Simulation summary

AsTe2(10-11) surface (P-3m1, trigonal), 15.0 Å thin film | HLE17 (remark: doubtful) | electronic DOS in a window of about ±0.2 eV centered on the Fermi energy 0.463 states/eV per atom
Sc2GeSe4 (R3m, rhombohedral), neutral Li interstitial (Li_i), relative to the pure elements, supercell of 28 atoms | rVV10 | defect formation enthalpy ΔHf -1.59 eV
MnFeSi(10-10) surface (P-62m, hexagonal), 16.4 Å thin film | HSEsol | theoretical band-gap energy 0.00 eV
Mg6GaSn (P4/mmm, tetragonal), As on the Sn site (AsSn), site fraction 1/8 | DFT (PBEsol) | substitutional energy -0.15 eV